Computed values

Crystal; System; Theory; Remark; Maximum cross-section σ_max of the 1st of 5 O K-edge absorption peaks [Mb]; O K-edge absorption cross section at the 2nd of 5 peaks [Mb]; σ_peak (O K-edge XAS, peak 3 of 5) [Mb]; O K-edge XAS intensity at the top of peak 4 of 5 (as a cross section) [Mb]; O K-edge XAS intensity at the top of peak 5 of 5 (as a cross section) [Mb]
amorphous In-Zn oxide (In:Zn = 1:5); "O atom (neighbours Zn at 1.97 Å (which has 4 O), Zn at 1.98 Å (5 O), Zn at 2.07 Å (4 O), In at 2.16 Å (5 O); 2.86 Å from the defect) at an O vacancy (charge +2; the missing O was bonded to 2 In and 2 Zn; nearest metals In at 1.8 Å, Zn at 2.2 Å, Zn at 2.5 Å, In at 2.9 Å and Zn at 3.2 Å), 1 eV broadening, energy scale calibrated to ZnO's measured peak"; r2SCAN with half a core hole; "not checked against measurements; a learned potential made the glass"; 0.39; 0.83; 0.93; 0.70; 0.59